At the LAK on r2SCAN geometries level, an O atom (bonded to 3 In and 1 Ga; 3.72 Å from the defect) at interstitial H (charge -1; as a hydroxyl; nearest metals In at 2.4 Å, Zn at 2.5 Å, Ga at 2.6 Å, Zn at 2.9 Å and In at 3.0 Å) in amorphous-phase InGaZnO4 (remark: such values missed their lab check; a learned potential made the glass; the structure isn't a minimum in HSE06; it may ionize in a larger cell; metals trap two of the electrons, and in HSE06 such forms are almost never as stable as charge +1) shows a quadrupole coupling C_Q of ¹⁷O of -3.99 MHz.